amorphous Si4O5N2, one Xe atom by transition-state theory on r²SCAN on r²SCAN+rVV10 geometries (remark: not checked against measurements; a learned potential made the glass; uncertain by an order of magnitude or more; a real film may be far more permeable) => log10 P (P in mol m⁻¹ s⁻¹ Pa⁻¹, dilute gas, 25 °C, median of 5 cells) -99.8, log10 P (P in mol m⁻¹ s⁻¹ Pa⁻¹, dilute gas, 200 °C, median of 5 cells) -68.2, log10 P (P in mol m⁻¹ s⁻¹ Pa⁻¹, dilute gas, 400 °C, median of 5 cells) -52.2, log10 P (P in mol m⁻¹ s⁻¹ Pa⁻¹, dilute gas, 900 °C, median of 5 cells) -36.0
amorphous SiO2 (densified), one Ne atom by transition-state theory on r²SCAN+rVV10 (remark: not checked against measurements; the glass is a bond-switching model; uncertain by an order of magnitude or more; a real film may be far more permeable) => log10 P (P in mol m⁻¹ s⁻¹ Pa⁻¹, dilute gas, 25 °C, median of 5 cells) -28.3, log10 P (P in mol m⁻¹ s⁻¹ Pa⁻¹, dilute gas, 200 °C, median of 5 cells) -23.0, log10 P (P in mol m⁻¹ s⁻¹ Pa⁻¹, dilute gas, 400 °C, median of 5 cells) -20.3, log10 P (P in mol m⁻¹ s⁻¹ Pa⁻¹, dilute gas, 900 °C, median of 5 cells) -17.5
organosilicate glass (SiCOH) with CH2 as a quarter of its bridges (modelled as Si32C16O48H32), one Kr atom by transition-state theory on PBE0-D3(BJ) on r²SCAN+rVV10 geometries (remark: not checked against measurements; the glass is a bond-switching model; may hold only below about 10^5 Pa; uncertain by an order of magnitude or more; a real film may be far more permeable) => log10 P (P in mol m⁻¹ s⁻¹ Pa⁻¹, dilute gas, 25 °C, median of 5 cells) -29.9
amorphous SiN:H containing 20 at.% hydrogen (modeled as Si44N62H26), one HF molecule by transition-state theory on r²SCAN+rVV10 (remark: not checked against measurements; the glass is a bond-switching model; for the intact gas, which may also react with the glass; may be too low, as a cell with no path isn't counted; uncertain by an order of magnitude or more; a real film may be far more permeable; in some cells one of the path's saddles is unconfirmed, so the barrier may be too low) => log10 P (P in mol m⁻¹ s⁻¹ Pa⁻¹, dilute gas, 200 °C, median of 3 cells) -17.6, log10 P (P in mol m⁻¹ s⁻¹ Pa⁻¹, dilute gas, 400 °C, median of 3 cells) -17.0
hydrogenated amorphous silicon carbonitride (SiCN:H) with 21% H (modelled as Si46N32C26H28), one H2 molecule by transition-state theory on PBE0-D3(BJ) on r²SCAN+rVV10 geometries (remark: not checked against measurements; the glass is a bond-switching model; for the intact gas, which may also react with the glass; uncertain by an order of magnitude or more; a real film may be far more permeable) => log10 P (P in mol m⁻¹ s⁻¹ Pa⁻¹, dilute gas, 25 °C, median of 5 cells) -27.1, log10 P (P in mol m⁻¹ s⁻¹ Pa⁻¹, dilute gas, 200 °C, median of 5 cells) -22.0, log10 P (P in mol m⁻¹ s⁻¹ Pa⁻¹, dilute gas, 400 °C, median of 5 cells) -19.4
OSG (SiCOH) with two methyl groups per three Si atoms (modeled as Si27C18O45H54), one Cl2 molecule, in the limiting constriction of one cell, whose centre lies 1.84 Å from the nearest atom of the undistorted network, shortest contact 2.53 Å for Cl···H by transition-state theory on r²SCAN+rVV10 (remark: not checked against measurements; the glass is a bond-switching model; may hold only below about 10^5 Pa; for the intact gas, which may also react with the glass; a lower path may be missing; uncertain by an order of magnitude or more; a real film may be far more permeable) => log_10 of the 25 °C dilute-gas permeability through that cell, expressed in mol s⁻¹ m⁻¹ Pa⁻¹ -21.9
amorphous Al2SiO5 network, one He atom, closest guest–host pair He···O at 2.11 Å, in one cell's bottleneck, bounded by a ring of 4 Al, 2 Si and 6 O and centred 1.73 Å from the nearest atom of the glass without the guest by transition-state theory on r²SCAN+rVV10 (remark: not checked against measurements; a learned potential made the glass; uncertain by an order of magnitude or more; a real film may be far more permeable) => log_10 of the 25 °C dilute-gas permeability through that cell, expressed in mol s⁻¹ m⁻¹ Pa⁻¹ -30.0, log_10 of the 200 °C dilute-gas permeability through that cell, expressed in mol s⁻¹ m⁻¹ Pa⁻¹ -23.8, log_10 of the 400 °C dilute-gas permeability through that cell, expressed in mol s⁻¹ m⁻¹ Pa⁻¹ -20.7, log_10 of the 900 °C dilute-gas permeability through that cell, expressed in mol s⁻¹ m⁻¹ Pa⁻¹ -17.5
C96H54 model of a-C:H at 36 at% H, one triplet O2 molecule by transition-state theory on PBE0-D3(BJ) on r²SCAN+rVV10 geometries (remark: not checked against measurements; the glass is a bond-switching model; the search can miss sites where the gas takes an electron or reacts; may hold only below about 10^5 Pa; uncertain by an order of magnitude or more; a real film may be far more permeable; in some cells a lower path may be missing, or another electronic state may be lower, or the top is approximate, as no saddle converged) => log10 P (P in mol m⁻¹ s⁻¹ Pa⁻¹, dilute gas, 25 °C, median of 5 cells) -42.0
B/P co-doped amorphous silica (3 B and 2 P per 14 Si, Si28B6P4O75 supercell), one HF molecule by transition-state theory on r²SCAN+rVV10 (remark: not checked against measurements; the glass is a bond-switching model; may hold only below about 10^1 Pa; for the intact gas, which may also react with the glass; uncertain by an order of magnitude or more; a real film may be far more permeable) => log10 P (P in mol m⁻¹ s⁻¹ Pa⁻¹, dilute gas, 25 °C, median of 5 cells) -13.3
amorphous SiOC (9 at.% C, no H, modeled as Si42C10O64), one Xe atom, passing through a ring of 7 Si and 7 O at one periodic cell's bottleneck, centred 2.31 Å from the nearest atom of the undisturbed structure, closest contact 2.70 Å between Xe of the gas and O of the glass by transition-state theory on r²SCAN+rVV10 (remark: not checked against measurements; the glass is a bond-switching model; uncertain by an order of magnitude or more; a real film may be far more permeable) => log_10 of the 200 °C dilute-gas permeability through that cell, expressed in mol s⁻¹ m⁻¹ Pa⁻¹ -43.1, log_10 of the 400 °C dilute-gas permeability through that cell, expressed in mol s⁻¹ m⁻¹ Pa⁻¹ -34.6, log_10 of the 900 °C dilute-gas permeability through that cell, expressed in mol s⁻¹ m⁻¹ Pa⁻¹ -26.1
amorphous hydrogenated silicon carbonitride (a-SiCN:H) containing 39 at.% hydrogen (Si36N22C28H54 model), one HCl molecule by transition-state theory on r²SCAN on r²SCAN+rVV10 geometries (remark: not checked against measurements; the glass is a bond-switching model; may hold only below about 10^4 Pa; for the intact gas, which may also react with the glass; uncertain by an order of magnitude or more; a real film may be far more permeable; in some cells what the saddle joins is unconfirmed, or the top is approximate, as no saddle converged, or the gas reacts beyond the saddle, or one of the path's saddles is unconfirmed, so the barrier may be too low) => log10 P (P in mol m⁻¹ s⁻¹ Pa⁻¹, dilute gas, 25 °C, median of 5 cells) -31.5
amorphous TiSi2O6 network, one H2 molecule, closest guest–host pair H···O at 2.24 Å, in one cell's bottleneck, bounded by a ring of 1 Ti, 7 Si and 8 O and centred 1.78 Å from the nearest atom of the glass without the guest by transition-state theory on r²SCAN+rVV10 (remark: not checked against measurements; a learned potential made the glass; uncertain by an order of magnitude or more; a real film may be far more permeable) => log_10 of the 25 °C dilute-gas permeability through that cell, expressed in mol s⁻¹ m⁻¹ Pa⁻¹ -20.0, log_10 of the 200 °C dilute-gas permeability through that cell, expressed in mol s⁻¹ m⁻¹ Pa⁻¹ -17.4, log_10 of the 400 °C dilute-gas permeability through that cell, expressed in mol s⁻¹ m⁻¹ Pa⁻¹ -16.0, log_10 of the 900 °C dilute-gas permeability through that cell, expressed in mol s⁻¹ m⁻¹ Pa⁻¹ -14.6
sp²-bonded amorphous phase of BN, one HF molecule, in the limiting constriction of one cell, whose centre lies 1.84 Å from the nearest atom of the undistorted network, shortest contact 1.88 Å for H···N by transition-state theory on r²SCAN+rVV10 (remark: not checked against measurements; the glass is a bond-switching model; for the intact gas, which may also react with the glass; the gas reacts beyond the saddle; uncertain by an order of magnitude or more; a real film may be far more permeable) => log_10 of the 200 °C dilute-gas permeability through that cell, expressed in mol s⁻¹ m⁻¹ Pa⁻¹ -39.2, log_10 of the 400 °C dilute-gas permeability through that cell, expressed in mol s⁻¹ m⁻¹ Pa⁻¹ -31.9
amorphous SiBCN with 8 at.% H (Si28B24N54C8H10 model), one He atom by transition-state theory on rev-vdW-DF2 on r²SCAN+rVV10 geometries (remark: not checked against measurements; the glass is a bond-switching model; uncertain by an order of magnitude or more; a real film may be far more permeable) => log10 P (P in mol m⁻¹ s⁻¹ Pa⁻¹, dilute gas, 25 °C, median of 5 cells) -18.9, log10 P (P in mol m⁻¹ s⁻¹ Pa⁻¹, dilute gas, 200 °C, median of 5 cells) -16.8, log10 P (P in mol m⁻¹ s⁻¹ Pa⁻¹, dilute gas, 400 °C, median of 5 cells) -15.7
a-SiO2 with OH:Si = 1:6 (Si36O75H6 cell), one CO molecule, at the bottleneck of one simulation cell, in a ring of 7 Si and 7 O, centered 2.08 Å from the nearest atom of the unperturbed glass, shortest O–O contact 2.45 Å by transition-state theory on r²SCAN+rVV10 (remark: not checked against measurements; the glass is a bond-switching model; uncertain by an order of magnitude or more; a real film may be far more permeable) => log_10 of the 25 °C dilute-gas permeability through that cell, expressed in mol s⁻¹ m⁻¹ Pa⁻¹ -32.9, log_10 of the 200 °C dilute-gas permeability through that cell, expressed in mol s⁻¹ m⁻¹ Pa⁻¹ -26.4, log_10 of the 400 °C dilute-gas permeability through that cell, expressed in mol s⁻¹ m⁻¹ Pa⁻¹ -23.1
FSG (SiOF) with 7 at.% F (modeled as Si36F8O68), one Ar atom, passing through a ring of 8 Si and 8 O at one periodic cell's bottleneck, centred 2.44 Å from the nearest atom of the undisturbed structure, closest contact 2.76 Å between Ar of the gas and O of the glass by transition-state theory on r²SCAN+rVV10 (remark: not checked against measurements; the glass is a bond-switching model; uncertain by an order of magnitude or more; a real film may be far more permeable) => log_10 of the 200 °C dilute-gas permeability through that cell, expressed in mol s⁻¹ m⁻¹ Pa⁻¹ -18.9, log_10 of the 400 °C dilute-gas permeability through that cell, expressed in mol s⁻¹ m⁻¹ Pa⁻¹ -17.4, log_10 of the 900 °C dilute-gas permeability through that cell, expressed in mol s⁻¹ m⁻¹ Pa⁻¹ -15.9